Relaxed structures from a DFT study of Y on La's site in La2O3 (P-3m1)

They can include metastable forms, forms that only their symmetry keeps from distorting, and reference structures, such as a clean host or a free molecule. Many lattices were held, and may come from another functional. Learned potentials proposed many of the starting structures, and made any amorphous part.

A supercell with the defect (47 La, 72 O and 1 Y atoms, charge +1, net moment 1 μB), relaxed in HSE06:
120
Lattice="0 13.6321 0 11.8057 -6.816 0 0 -6.816 -12.254" pbc="T T T"
O 0.021 0.006 -12.251
O 3.914 -0.002 -12.252
O 7.892 -6.84 -12.222
O 1.97 -3.416 -12.246
O 9.823 -3.413 -12.237
O 7.85 -0.025 -12.22
O 5.917 3.404 -12.24
La 9.871 -7.957 -10.751
La 1.971 5.734 -10.77
La 11.774 -11.42 -10.735
La 5.968 -7.991 -10.73
La 3.965 -4.593 -10.732
La 7.884 -4.577 -10.747
La 11.792 -4.501 -10.744
La 9.772 -1.178 -10.728
La 5.878 -1.139 -10.744
La 1.976 -1.012 -10.716
La 7.859 2.241 -10.748
La 3.951 2.317 -10.743
O 0.076 -2.307 -10.152
O 7.908 -9.114 -10.093
O 5.902 -5.714 -10.115
O 9.86 -5.684 -10.091
O 3.878 -2.298 -10.129
O 7.837 -2.301 -10.087
O 11.786 -2.229 -10.107
O 5.883 1.135 -10.091
O 9.839 1.099 -10.112
O 1.969 1.196 -10.08
O 3.957 4.585 -10.105
O 1.969 -5.642 -10.042
O 11.777 -11.376 -8.303
O 5.948 -7.965 -8.3
O 9.881 -7.965 -8.329
O 3.964 -4.559 -8.301
O 7.873 -4.57 -8.316
O 11.804 -4.506 -8.301
O 1.969 -1.087 -8.307
O 5.87 -1.143 -8.319
O 9.794 -1.149 -8.296
O 7.87 2.249 -8.317
O 3.937 2.31 -8.302
O 1.968 5.684 -8.28
La 0.022 -2.289 -7.67
La 3.921 -2.287 -7.666
La 11.786 -2.239 -7.658
La 3.957 4.575 -7.657
La 5.918 -5.691 -7.64
La 9.856 -5.685 -7.646
La 7.829 -2.303 -7.638
La 5.887 1.137 -7.644
La 9.823 1.127 -7.637
La 1.969 1.178 -7.634
La 7.916 4.516 -7.643
La 1.968 7.963 -7.638
O 1.965 -3.396 -6.187
O 5.915 -3.41 -6.152
O 9.829 3.407 -6.152
O 7.931 -6.818 -6.103
O 9.797 -3.409 -6.113
O 0.002 0.03 -6.121
O 3.933 0.036 -6.118
O 7.807 0.01 -6.093
O 11.77 -0.011 -6.132
O 1.971 3.376 -6.061
O 5.942 3.406 -6.114
O 3.97 6.803 -6.131
La 1.967 -1.15 -4.653
La 9.85 -7.934 -4.598
La 3.958 -4.554 -4.613
La 7.905 -4.536 -4.597
La 5.889 -1.111 -4.595
La 9.811 -1.134 -4.621
La 0.042 2.272 -4.592
La 3.882 2.276 -4.588
La 7.83 2.277 -4.593
La 11.781 2.262 -4.614
La 1.968 5.67 -4.605
La 5.931 5.681 -4.623
O 3.937 -2.283 -3.972
O 9.813 1.143 -3.959
O 11.804 4.532 -3.97
O 1.967 7.947 -3.977
O 5.926 7.959 -3.962
O 9.891 -5.654 -3.905
O 7.844 -2.264 -3.937
O 11.784 -2.267 -3.949
O 1.966 1.084 -3.922
O 5.837 1.17 -3.892
O 7.895 4.548 -3.936
O 3.958 4.551 -3.944
O 1.966 -1.126 -2.227
O 9.821 -1.126 -2.177
O 11.794 2.268 -2.177
O 1.966 5.664 -2.161
O 5.923 5.695 -2.179
O 3.944 9.083 -2.177
O 7.902 -4.546 -2.15
O 5.877 -1.113 -2.132
O 0.156 2.268 -2.103
O 3.753 2.279 -2.073
O 7.834 2.267 -2.146
O 9.863 5.699 -2.132
Y 1.956 0.978 -1.629
La 9.908 -5.651 -1.509
La 3.911 -2.269 -1.531
La 7.854 -2.264 -1.512
La 11.76 -2.246 -1.544
La 9.814 1.147 -1.524
La 5.824 1.167 -1.501
La 7.885 4.55 -1.511
La 3.985 4.585 -1.54
La 1.965 7.955 -1.533
La 5.926 7.966 -1.526
La 0.023 11.36 -1.532
O 0.194 0.072 -0.081
O 3.75 0.059 -0.075
O 9.881 -3.423 -0.034
O 5.862 3.402 -0.033
O 1.967 10.255 -0.041
